Simulation summary

r2SCAN+rVV10 gives a neutral manganese-on-chromium antisite defect in orthorhombic MnCr2TeO8 in Cmmm (24 atoms per supercell) (remark: not the ground state) a density of electronic states g(E) within roughly 0.4 eV on either side of the Fermi level of 0.194 states/eV per atom, a total spin magnetic moment of the cell of 19 μB and a maximum atom-resolved spin moment of 3.084 μB. BEEF-vdW predicts that tetragonal Sr2FeO3Br in P4/nmm has a net magnetic moment μ of 0.65 μB per atom. HLE17 predicts that orthorhombic Mg3Pt4Zn in Fmmm has a density of electronic states g(E) within roughly 0.4 eV on either side of the Fermi level of 0.227 states/eV per atom. GGA-PBEsol gives a silver-for-palladium substitution in hexagonal CePdSb in P6_3/mmc (with 12.5% silver) (remark: doubtful: the average over energy may be far from the value at the Fermi level itself, and can even change the other way) a spin polarization P close to the Fermi level of 73.46 %.